First-principles data

compound, space group, system, theory, remark, result
Cu6O5Tl4, "P31c, No. 159", -, r²SCAN+U, -, volume 17.1 Å³ per atom
Cu4S5SeSi2, "P1, No. 1", -, r2SCAN, -, density 4.25 g/cm³; energy above competing phases 17 meV/atom; cohesive energy 4.03 eV/atom
Cl6MgTi, "P-31m, No. 162", -, r²SCAN+U+rVV10, -, volume 24.9 Å³ per atom
CoHfTa, "Fmmm, No. 69", -, "a learned potential, at 300 K with vibrations, on a structure that the potential relaxed and DFT didn't", -, volume at 300 K with vibrations by a learned potential 16.57 Å³ per atom
orthorhombic zinc metasilicate pyroxene, -, -, PBE0, -, band gap by PBE0 6.28 eV
HfN2Sc, "I41/amd, No. 141", -, r2SCAN, -, phonon-limited resistivity at 300 K along the best direction in r2SCAN 10.67 μΩ cm; ratio of the highest to the lowest resistivity by direction in r2SCAN 1.17; phonon-limited resistivity at 77 K by Ziman's formula in r2SCAN 0.78 μΩ cm; rise of the phonon-limited resistivity with temperature at 300 K in r2SCAN 0.476 % per K; Drude lifetime of the electrons at 300 K in r2SCAN 9.5 fs; plasma energy in r2SCAN 6.78 eV
Mg2ZnS3, Imm2, -, r2SCAN, -, density 2.70 g/cm³; energy above competing phases 29 meV/atom; cohesive energy 3.70 eV/atom
Au3TaTe4, "P-43m, No. 215", "temperature: 900, bands: hse06, carriers: electrons, doping: 19", perturbation theory (r²SCAN), -, "electronic permittivity, as AMSET was given it 9.6"
MoN4V3, "Fmm2, No. 42", -, r2SCAN, -, formation energy -1.15 eV per atom
AlLaN2, "I-42d, No. 122", -, r2SCAN, -, volume 14.1 Å³ per atom
MoO6W, "P21/c, No. 14", -, "r²SCAN+U, of the electrons alone, at long wavelengths", -, birefringence 0.370; refractive index 2.314
ZrSeS2, P21/m, carriers: holes, HSE06, -, "hole mass in HSE06, in the lightest direction 0.20 mₑ; hole mass in HSE06, in the heaviest direction 5.64 mₑ; assured density-of-states mass of the holes in HSE06 0.91 mₑ; complexity factor of the holes in HSE06 2.6; assured complexity factor of the holes in HSE06 2.6; least vertical distance from the holes' band to the next, near its edge, in HSE06 0.36 eV"
MgFe2PdO6, R3, -, r²SCAN+U, -, volume 10.3 Å³ per atom
CaKO8ReW, "I41/a, No. 88", -, r2SCAN, -, bulk modulus 42 GPa
As3Bi4Te, "Pm, No. 6", (101)-oriented surface, r²SCAN+rVV10, -, surface energy 0.39 J/m²
PbAl2Si2O8, C2/c, temperature: 300, "Boltzmann equation in PET-MAD, on a structure that the potential relaxed and DFT didn't", -, "mean lattice thermal conductivity at 300 K by the Boltzmann equation in a learned potential 1.26 W/(m K); lattice thermal conductivity in its best direction at 300 K by the Boltzmann equation in a learned potential 1.51 W/(m K); lattice thermal conductivity in its worst direction at 300 K by the Boltzmann equation in a learned potential 1.10 W/(m K); ratio of the best direction's lattice thermal conductivity to the worst's at 300 K by the Boltzmann equation in a learned potential 1.38; mean lattice thermal conductivity with one isotope of each element at 300 K by the Boltzmann equation in a learned potential 1.26 W/(m K); mean width of the phonons, as a share of their frequency, at 300 K by the Boltzmann equation in a learned potential 4.89 %"
CHf3N, "R3m, No. 160", -, PBEsol, -, net magnetic moment 0.00 μB per atom
AuBa2P, "Cmcm, No. 63", -, r²SCAN+rVV10, -, formation energy -1.05 eV per atom
Cu2LiSb, "I4/mmm, No. 139", -, r2SCAN, -, net magnetic moment 0.00 μB per atom
Nb2Ti2Zn, "I4/mmm, No. 139", spin-orbit: if heavy, r2SCAN, -, "logarithmic mean energy of the phonons that couple in r2SCAN, with any correction for spin-orbit coupling 16.4 meV; London penetration depth without defects in r2SCAN, with any correction for spin-orbit coupling 53 nm; coherence length without defects in r2SCAN, with any correction for spin-orbit coupling 44 nm; spread of the superconducting gap over the Fermi surface in r2SCAN, with any correction for spin-orbit coupling 37 %; product of λ and the phonons' mean square energy in r2SCAN, with any correction for spin-orbit coupling 302 meV²; depairing current density without defects 82 MA/cm²"
Al3Zr5, "I4/mcm, No. 140", -, r2SCAN, the magnetic order is undecided, largest atomic moment 0.36 μB; magnetisation 0.18 T; size of the spin polarisation at Fermi level 31 %; lead of parallel spins over the best other order 0.0 meV per magnetic atom
CoRuSi2, P21, -, r2SCAN, -, shear modulus 121 GPa; Young's modulus 306 GPa
zirconium titanate, "C2, No. 5", -, r2SCAN, -, volume 12.9 Å³ per atom
B2O7Si2, "Pmn21, No. 31", temperature: 300, "Boltzmann equation in PET-MAD, on a structure that the potential relaxed and DFT didn't", -, share of the lattice thermal conductivity that is tunnelling between modes at 300 K by the Boltzmann equation in a learned potential 1.73 %; share of the heat-carrying phonons' scattering that is by four-phonon collisions at 300 K by the Boltzmann equation in a learned potential 9.6 %; free path beyond which half of the heat is carried at 300 K by the Boltzmann equation in a learned potential 92.6 nm; lattice thermal conductivity along a at 300 K by the Boltzmann equation in a learned potential 14.56 W/(m K); lattice thermal conductivity along b at 300 K by the Boltzmann equation in a learned potential 20.81 W/(m K); lattice thermal conductivity along c at 300 K by the Boltzmann equation in a learned potential 19.84 W/(m K)
B3CuS4, "C2/m, No. 12", temperature: 300, r2SCAN, -, lattice thermal conductivity in its best direction at 300 K by the Boltzmann equation in r2SCAN 6.93 W/(m K); mean lattice thermal conductivity with one isotope of each element at 300 K by the Boltzmann equation in r2SCAN 4.22 W/(m K); share of the heat-carrying phonons' scattering that is by four-phonon collisions at 300 K by the Boltzmann equation in r2SCAN 13.0 %; free path beyond which half of the heat is carried at 300 K by the Boltzmann equation in r2SCAN 7.6 nm; lattice thermal conductivity along a at 300 K by the Boltzmann equation in r2SCAN 2.22 W/(m K); lattice thermal conductivity along b at 300 K by the Boltzmann equation in r2SCAN 6.93 W/(m K)
Cs6PdRb2, "Fm-3m, No. 225", -, "r²SCAN+rVV10, from the Fermi surface", -, mean plasma frequency 1.69 eV
CsO3SbSr, "P3, No. 143", temperature: 300, "Boltzmann equation in PET-MAD, on a structure that the potential relaxed and DFT didn't", -, "mean lattice thermal conductivity at 300 K by the Boltzmann equation in a learned potential 1.39 W/(m K); lattice thermal conductivity in its best direction at 300 K by the Boltzmann equation in a learned potential 1.74 W/(m K); lattice thermal conductivity in its worst direction at 300 K by the Boltzmann equation in a learned potential 0.68 W/(m K); ratio of the best direction's lattice thermal conductivity to the worst's at 300 K by the Boltzmann equation in a learned potential 2.56; mean lattice thermal conductivity with one isotope of each element at 300 K by the Boltzmann equation in a learned potential 1.39 W/(m K); mean width of the phonons, as a share of their frequency, at 300 K by the Boltzmann equation in a learned potential 3.88 %"
CNSc3, "P3m1, No. 156", -, r2SCAN, -, volume 15.1 Å³ per atom
As2Ca2Zn, "Cmc21, No. 36", -, HSE06, -, volume 24.0 Å³ per atom
Ba3O2Rb, "Cmcm, No. 63", (110)-oriented surface, r2SCAN, -, surface energy 0.09 J/m²
HfN2Nb, "R-3m, No. 166", -, r2SCAN, -, net magnetic moment 0.00 μB per atom
Na12Li4Al4GeTe12, I23, -, "Meep, on r²SCAN with the gap of HSE06", -, wire-grid extinction ratio at 248 nm 49.0 dB; wire-grid transmittance at 248 nm 42 %